Calculated properties

Formula  Symmetry  Method  Result
AlNiP  F$\bar{4}$3m, No. 216  MACE-MPA-0 (machine-learned potential)  Voigt–Reuss–Hill shear modulus 26.00 GPa; E$_{VRH}$ 73.25 GPa; elastic tensor component C$_{11}$ 150.6 GPa; elastic tensor component C$_{12}$ 125.5 GPa; elastic tensor component C$_{44}$ 42.08 GPa; ν (Hill average) 0.409
La$_4$SeS$_3$O$_4$  Cm, No. 8  SevenNet-l3i5 (machine-learned potential)  Voigt–Reuss–Hill shear modulus 33.81 GPa; E$_{VRH}$ 89.35 GPa; largest normal-mode wavenumber at the simulation cell's Brillouin-zone center 474.6 cm⁻¹; excess enthalpy over a mechanical mixture of Cmce LaSO and Cmce LaSeO 4.165 meV atom⁻¹; ν (Hill average) 0.321; longitudinal sound velocity v$_l$ (polycrystalline) 4.830 km s⁻¹
PtPd$_3$Se$_8$  R$\bar{3}$, No. 148  MACE-MPA-0 (machine-learned potential)  Voigt–Reuss–Hill shear modulus 25.24 GPa; E$_{VRH}$ 67.81 GPa; excess enthalpy over a mechanical mixture of Pbca PdSe$_2$ and Pbca PtSe$_2$ -2.916 meV atom⁻¹; ν (Hill average) 0.344; longitudinal sound velocity v$_l$ (polycrystalline) 3.679 km s⁻¹; shear sound speed (polycrystalline) 1.796 km s⁻¹
CoRuNi2Si2  Pmn21  MACE-MPA-0 (machine-learned potential)  Voigt–Reuss–Hill shear modulus 82.75 GPa; E$_{VRH}$ 220.0 GPa; largest normal-mode wavenumber at the simulation cell's Brillouin-zone center 382.1 cm⁻¹; excess enthalpy over a mechanical mixture of Pnma CoNiSi and Pnma RuNiSi 19.80 meV atom⁻¹; ν (Hill average) 0.329; longitudinal sound velocity v$_l$ (polycrystalline) 6.369 km s⁻¹
Zn$_2$Cd$_3$TeSe$_4$  Cm, No. 8  PET-MAD-S 1.6 (machine-learned potential)  Voigt–Reuss–Hill shear modulus 19.26 GPa; E$_{VRH}$ 51.07 GPa; largest normal-mode wavenumber at the simulation cell's Brillouin-zone center 208.4 cm⁻¹; excess enthalpy over a mechanical mixture of Cm Cd$_3$Zn$_2$Se$_5$ and Cm Cd$_3$Zn$_2$Te$_5$ 12.30 meV atom⁻¹; ν (Hill average) 0.326; longitudinal sound velocity v$_l$ (polycrystalline) 3.669 km s⁻¹
Li2TiF6  P-31m  DFT-PBEsol  Voigt–Reuss–Hill shear modulus 39.23 GPa; E$_{VRH}$ 97.01 GPa; elastic tensor component C$_{11}$ 104.0 GPa; elastic tensor component C$_{12}$ 30.47 GPa
TiTaZr$_2$O$_8$  C222, No. 21  SevenNet-l3i5 (machine-learned potential)  Voigt–Reuss–Hill shear modulus 35.95 GPa; E$_{VRH}$ 100.0 GPa; largest normal-mode wavenumber at the simulation cell's Brillouin-zone center 756.0 cm⁻¹; ν (Hill average) 0.391; longitudinal sound velocity v$_l$ (polycrystalline) 6.101 km s⁻¹; shear sound speed (polycrystalline) 2.581 km s⁻¹
Ga$_2$Ta$_4$C  Pbam, No. 55  MACE-MPA-0 (machine-learned potential)  Voigt–Reuss–Hill shear modulus 73.74 GPa; E$_{VRH}$ 193.6 GPa; ν (Hill average) 0.313; longitudinal sound velocity v$_l$ (polycrystalline) 4.537 km s⁻¹; shear sound speed (polycrystalline) 2.369 km s⁻¹; Debye characteristic temperature from elastic data 314.4 K
Ni$_8$V  I4/mmm, No. 139  MEAM (force field)  Voigt–Reuss–Hill shear modulus 98.35 GPa; E$_{VRH}$ 251.6 GPa; elastic tensor component C$_{11}$ 307.9 GPa; elastic tensor component C$_{12}$ 120.4 GPa; elastic tensor component C$_{13}$ 133.8 GPa; elastic tensor component C$_{33}$ 317.6 GPa
Hf$_4$CN$_3$  P$\bar{3}$m1, No. 164  MACE-MPA-0 (machine-learned potential)  Voigt–Reuss–Hill shear modulus 144.0 GPa; E$_{VRH}$ 366.2 GPa; elastic tensor component C$_{11}$ 494.9 GPa; elastic tensor component C$_{12}$ 186.1 GPa; elastic tensor component C$_{13}$ 129.1 GPa; elastic tensor component C$_{33}$ 531.6 GPa
MoWPt4Si6  Pm  MACE-MPA-0 (machine-learned potential)  Voigt–Reuss–Hill shear modulus 88.80 GPa; E$_{VRH}$ 233.7 GPa; largest normal-mode wavenumber at the simulation cell's Brillouin-zone center 360.2 cm⁻¹; excess enthalpy over a mechanical mixture of Pmc21 MoPt$_2$Si$_3$ and Pmc21 WPt$_2$Si$_3$ -4.943 meV atom⁻¹; ν (Hill average) 0.316; longitudinal sound velocity v$_l$ (polycrystalline) 5.352 km s⁻¹
Ba4GaGe7  P-6m2  MACE-MPA-0 (machine-learned potential)  Voigt–Reuss–Hill shear modulus 13.86 GPa; E$_{VRH}$ 37.27 GPa; largest normal-mode wavenumber at the simulation cell's Brillouin-zone center 158.5 cm⁻¹; ν (Hill average) 0.345
PdNbSi  P$\bar{6}$2m, No. 189  PET-OMat-S (machine-learned potential)  Voigt–Reuss–Hill shear modulus 74.30 GPa; E$_{VRH}$ 196.7 GPa; elastic tensor component C$_{11}$ 276.1 GPa; elastic tensor component C$_{12}$ 119.3 GPa; elastic tensor component C$_{13}$ 165.5 GPa; elastic tensor component C$_{33}$ 221.0 GPa
Ga$_4$AlSb$_3$Se$_3$  Pmm2, No. 25  PET-OMat-S (machine-learned potential)  Voigt–Reuss–Hill shear modulus 19.25 GPa; E$_{VRH}$ 48.05 GPa; largest normal-mode wavenumber at the simulation cell's Brillouin-zone center 314.8 cm⁻¹; excess enthalpy over a mechanical mixture of Pmm2 Al$_5$Sb$_3$Se$_3$ and Pmm2 Ga$_5$Sb$_3$Se$_3$ 23.50 meV atom⁻¹; ν (Hill average) 0.248; longitudinal sound velocity v$_l$ (polycrystalline) 3.520 km s⁻¹
LiMgH3  R-3  DFT-PBEsol  Voigt–Reuss–Hill shear modulus 28.69 GPa; E$_{VRH}$ 68.83 GPa; elastic tensor component C$_{11}$ 88.94 GPa; elastic tensor component C$_{12}$ 29.53 GPa; elastic tensor component C$_{13}$ 11.40 GPa
Ca2MnV2O8  C2/m  PET-OMat-S (machine-learned potential)  Voigt–Reuss–Hill shear modulus 49.80 GPa; E$_{VRH}$ 131.5 GPa; largest normal-mode wavenumber at the simulation cell's Brillouin-zone center 632.0 cm⁻¹; excess enthalpy over a mechanical mixture of C2/m Ca$_2$V$_3$O$_8$ and C2/m Ca$_2$Mn$_3$O$_8$ -10.20 meV atom⁻¹; ν (Hill average) 0.320; longitudinal sound velocity v$_l$ (polycrystalline) 7.045 km s⁻¹